Computed values

Cu1 P2 Zr1 in P4/nmm, (100)-oriented surface, 3.6 Å thick layer
functional: r²SCAN
E<sub>vac</sub> − E<sub>F</sub>: 4.46 eV

Se3 Sn2 in P-3m1, two-dimensional (2D) nanosheet, 2 layers thick
functional: r2SCAN+rVV10
E<sub>vac</sub> − E<sub>F</sub>: 5.03 eV

Ta2VW3 in P4/mmm, (110) surface, 8.9 Å film
functional: HSE
E<sub>vac</sub> − E<sub>F</sub>: 4.94 eV

Cu1 Sb2 U1 in P4/nmm, (100)-oriented surface, 8.6 Å thick layer
functional: GGA-PBEsol
E<sub>vac</sub> − E<sub>F</sub>: 4.04 eV

Al1 Mn1 in I4<sub>1</sub>/amd, (101)-oriented surface, 9.9 Å thick layer
functional: GGA-PBEsol
E<sub>vac</sub> − E<sub>F</sub>: 4.01 eV

Al1 Pt6 Y2 in C2/m, (001)-oriented surface, 18.0 Å thick layer
functional: HSE
E<sub>vac</sub> − E<sub>F</sub>: 4.62 eV

Fe1 Ir5 in Cm, (010)-oriented surface, 4.1 Å thick layer
functional: HSE
E<sub>vac</sub> − E<sub>F</sub>: 4.66 eV

Ta3NbC in C2/m, (110) surface, 12.5 Å film
functional: optB88-vdW
E<sub>vac</sub> − E<sub>F</sub>: 3.79 eV

Ce1 Ga2 in P6/mmm, (11-20)-oriented surface, 4.2 Å thick layer
functional: HSE
E<sub>vac</sub> − E<sub>F</sub>: 3.90 eV

Al2 Ba1 Pt2 in I4/mmm, (100)-oriented surface, 8.5 Å thick layer
functional: r2SCAN+D3(BJ)+SOC
E<sub>vac</sub> − E<sub>F</sub>: 3.35 eV

L21 TiFe<sub>2</sub>Al, (110)-oriented surface, 8.1 Å thick layer
functional: GGA-PBEsol
E<sub>vac</sub> − E<sub>F</sub>: 4.66 eV

Nb1 O4 V1 in C2/c, (110)-oriented surface, 8.8 Å thick layer
functional: GGA-PBEsol
E<sub>vac</sub> − E<sub>F</sub>: 4.21 eV

Al1 In8 in I4/mmm, (100)-oriented surface, 20.3 Å thick layer
functional: r2SCAN+D4+SOC
E<sub>vac</sub> − E<sub>F</sub>: 4.01 eV

CoFe in Pm-3m, (110) surface, 5.9 Å film
functional: r²SCAN
E<sub>vac</sub> − E<sub>F</sub>: 4.90 eV

Ba1 Ga2 Pt2, slab model of the (100) surface, around 9 angstroms thick, outermost gallium swapped out for indium
functional: r²SCAN
E<sub>vac</sub> − E<sub>F</sub>: 3.35 eV

Ni1 Pt3, slab model of the (100) surface, around 8 angstroms thick, outermost nickel swapped out for tungsten
functional: HSE
remark: doubtful: a missing or small moment may come from starting with too little spin, or none
E<sub>vac</sub> − E<sub>F</sub>: 5.44 eV

C2 Mo1 V1 in P-3m1, (10-10)-oriented surface, 12.4 Å thick layer
functional: r2SCAN+D3(BJ)-ATM
E<sub>vac</sub> − E<sub>F</sub>: 4.58 eV

Pt3 Sr2 Zn6, slab model of the (10-10) surface, ~13 Å thick, indexed on the ordered crystal's axes
functional: LDA
E<sub>vac</sub> − E<sub>F</sub>: 3.62 eV

Y4Ga2N in I4/mmm, (001) surface, 14.8 Å film
functional: r2SCAN+D3(BJ)+SOC
E<sub>vac</sub> − E<sub>F</sub>: 2.87 eV

Cu1 In2 Pd8 in C2/m, (100)-oriented surface, 6.7 Å thick layer
functional: r²SCAN
E<sub>vac</sub> − E<sub>F</sub>: 4.44 eV

C3 Si1 Ti1 W1 in P3m1, (11-20)-oriented surface, 9.5 Å thick layer
functional: r²SCAN
E<sub>vac</sub> − E<sub>F</sub>: 4.11 eV

Ge1 Nb1 Pt1 in Pnma, (001)-oriented surface, 15.0 Å thick layer
functional: TM
E<sub>vac</sub> − E<sub>F</sub>: 4.50 eV

Al1 Cu1 Pt1 Ti1 in F-43m, (110)-oriented surface, 8.6 Å thick layer
functional: GGA-PBEsol
E<sub>vac</sub> − E<sub>F</sub>: 4.41 eV

Mg8 Ni1 Pt2 in C2/m, (110)-oriented surface, 8.5 Å thick layer
functional: WC
E<sub>vac</sub> − E<sub>F</sub>: 3.11 eV

O3 V1 Zn1 in Pnma, (100)-oriented surface, 7.7 Å thick layer
functional: GGA-PBEsol
E<sub>vac</sub> − E<sub>F</sub>: 4.38 eV

YCo2Zn in R3m, (11-20) surface, 4.0 Å film
functional: GGA-PBEsol
E<sub>vac</sub> − E<sub>F</sub>: 4.27 eV

HfCrSi in Pnma, (010) surface, 3.4 Å film
functional: GGA-PBEsol
E<sub>vac</sub> − E<sub>F</sub>: 4.03 eV

In2 Ir1 Rh1 in Fm-3m, (110)-oriented surface, 11.3 Å thick layer
functional: HSE
E<sub>vac</sub> − E<sub>F</sub>: 4.80 eV

Be1 Sb2 Sn1 in I-42d, (110)-oriented surface, 14.9 Å thick layer
functional: GGA-PBEsol
remark: doubtful
E<sub>vac</sub> − E<sub>F</sub>: 4.50 eV

Co4Cu, (110) film, about 12 Å thick ({210} on the underlying cubic axes), with Ni for the outermost Co
functional: HSE
E<sub>vac</sub> − E<sub>F</sub>: 3.76 eV

Sc5CN4 in I4/m, (001) surface, 9.0 Å film
functional: GGA-PBEsol
E<sub>vac</sub> − E<sub>F</sub>: 4.15 eV

Al1 Mg3 Y3 Zn2, slab model of the (10-10) surface, ~13 Å thick, indexed on the ordered crystal's axes, outermost Y replaced by La
functional: HSE
remark: doubtful: the cells may differ in a second way, such as a distortion that only some of them made, so their differences needn't come from the stated change
E<sub>vac</sub> − E<sub>F</sub>: 2.69 eV